DFT results

Fe11Si5 (Pm-3m, #221) was studied in DFT (PBEsol), where its density of states within about 0.4 eV of the Fermi energy equals 0.778 states/eV per atom, its spin polarization near EF equals 39.64 % and its maximum site-projected spin moment equals 2.565 Bohr magnetons.

Within vdW-DF2, a neutral Al antisite on the Co site (site 1 of 3) in IrCo5Al2 (Amm2, #38) (32-atom cell) is found to have a density of states within about 0.4 eV of the Fermi energy of 1.116 states/eV per atom, a spin polarization near EF of -57.83 %, a net magnetic moment of the simulation cell (spin only) of 24.15 Bohr magnetons and a maximum site-projected spin moment of 1.571 Bohr magnetons.

Sb substituting for Te (site 1 of 2) in Hf2Se3Te (P3m1, #156) (1 in 8) was studied in rVV10, where its density of states within about 0.4 eV of the Fermi energy equals 0.206 states/eV per atom.

HfTiP (P31m, #157) was studied in hybrid DFT (HSE06), where its density of states within about 0.4 eV of the Fermi energy equals 0.609 states/eV per atom.

Within SCAN, Cu8SnGe (P422, #89) is found to have a density of states within about 0.4 eV of the Fermi energy of 0.281 states/eV per atom.

Y4Ir2Pd (C2/m, #12) was studied in HISS, where its density of states within about 0.4 eV of the Fermi energy equals 0.418 states/eV per atom.

Within DFT (PBEsol), a neutral C interstitial in Zr4CO (P2/m, #10) (24-atom cell) is found to have a density of states within about 0.4 eV of the Fermi energy of 0.622 states/eV per atom.

Within DFT (PBEsol), CrWB8 (Pmmm, #47) is found to have a density of states within about 0.4 eV of the Fermi energy of 0.126 states/eV per atom, a maximum zone-centre vibrational frequency of the computational cell of 985.6 cm^-1 and an enthalpy of mixing ΔH_mix from the Pnnm end members CrB4 and WB4 of 21.27 meV/atom.

Within hybrid DFT (HSE06), Zr7P4 (P-1, #2) is found to have a density of states within about 0.4 eV of the Fermi energy of 0.466 states/eV per atom.

A neutral Si interstitial in NpSi2 (C2/c, #15) (24-atom cell) was studied in rVV10, where its density of states within about 0.4 eV of the Fermi energy equals 1.429 states/eV per atom, its spin polarization near EF equals 1.63 %, its net magnetic moment of the simulation cell (spin only) equals 0.567 Bohr magnetons and its maximum site-projected spin moment equals 3.322 Bohr magnetons.

Pt substituting for Ag (4-fold site) in LaAg2Al2 (Cmme, #67) (1 in 12) was studied in DFT (r2SCAN), where its density of states within about 0.4 eV of the Fermi energy equals 0.556 states/eV per atom.

Within DFT (r2SCAN), a neutral H interstitial in BaPdN (P42/mmc) (24-atom cell) is found to have a density of states within about 0.4 eV of the Fermi energy of 0.439 states/eV per atom.

Within DFT (r2SCAN), a neutral Al vacancy (site 5 of 5) in Ti3Ru8Al5 (I4mm, #107) (32-atom cell) is found to have a density of states within about 0.4 eV of the Fermi energy of 0.746 states/eV per atom.

Within hybrid DFT (HSE06), Pb substituting for Al in γ-TiAl (P4/mmm) (1 in 16) is found to have a density of states within about 0.4 eV of the Fermi energy of 0.551 states/eV per atom.

Zn4InPbSi2As8 (Amm2, #38) was studied in DFT (r2SCAN), where its density of states within about 0.4 eV of the Fermi energy equals 0.299 states/eV per atom and its enthalpy of mixing ΔH_mix from the I-42m end members Zn2InSiAs4 and Zn2PbSiAs4 equals -1.410 meV/atom.

Within DFT (PBEsol), a neutral Rh antisite on the Mo site (site 3 of 3) in Mo3Rh5 (Amm2, #38) (32-atom cell) is found to have a density of states within about 0.4 eV of the Fermi energy of 0.808 states/eV per atom.

Within HISS, Pd substituting for Ru in Ru2B3 (P6_3/mmc, #194) (3.57% Pd) is found to have a density of states within about 0.4 eV of the Fermi energy of 0.129 states/eV per atom.

Within r²SCAN+rVV10, Au substituting for Ag in Mg2NiAg (Fm-3m, #225) (1 in 8) is found to have a density of states within about 0.4 eV of the Fermi energy of 0.405 states/eV per atom.

Within r²SCAN+D3(BJ), a neutral interstitial C atom in Nb5S2 (P-1, #2) (28-atom cell) is found to have a density of states within about 0.4 eV of the Fermi energy of 0.646 states/eV per atom.

Within HISS, W substituting for In in B1 InAs (1 in 16) is found to have a density of states within about 0.4 eV of the Fermi energy of 0.328 states/eV per atom.

Si substituting for Ga (next to 6 Ga, 3 Rh, 4 Ru and 1 Sc) in ScRu2RhGa4 (R-3m) (1 in 16) was studied in HSE12s, where its density of states within about 0.4 eV of the Fermi energy equals 0.243 states/eV per atom.

Within DFT (r2SCAN), Ru2CuAl3 (P4/mmm, #123) (remark: doubtful: the average over energy may be far from the value at the Fermi level itself, and can even change the other way) is found to have a density of states within about 0.4 eV of the Fermi energy of 0.355 states/eV per atom.

Within DFT (LDA), Ag15In4Sn (P4/mmm) is found to have a density of states within about 0.4 eV of the Fermi energy of 0.303 states/eV per atom.

A neutral Si vacancy (10-fold site) in Mo3Si4 (I4/mmm, #139) (35-atom cell) was studied in v2-sregTM, where its density of states within about 0.4 eV of the Fermi energy equals 0.331 states/eV per atom.